Calculated properties

With evGW@r2SCAN, we obtain for NbTlNa2O4 in I-42m, #121 a theoretical smallest direct gap of 5.691 eV.
Calculations on SnAl4GeTe2 in I-4, #82 with PBEsol yield a theoretical smallest direct gap of 0.871 eV.
Calculations on AlIn2Se3 in P1 with evGW0@r2SCAN yield a theoretical smallest direct gap of 2.196 eV.
Calculations on cesium tetrafluoroarsenate(III) (CsAsF4) in C2, #5 with HSE06 yield a theoretical smallest direct gap of 6.265 eV.
With HSE06+D3(BJ), we obtain for Cu3NO4 in P-3m1, #164 a theoretical smallest direct gap of 1.937 eV.
Calculations on Ag3K3As2 in R-3m, #166 with PBE0@PBE yield a theoretical smallest direct gap of 2.451 eV.
With HSE06, we obtain for ScGe2SbTe5 in P3m1, #156 (-2% biaxial strain in the (0001) plane) a theoretical smallest direct gap of 0.653 eV.
Calculations on SnZrHf2S8 in P1, #1 with evGW@r2SCAN yield a theoretical smallest direct gap of 2.026 eV.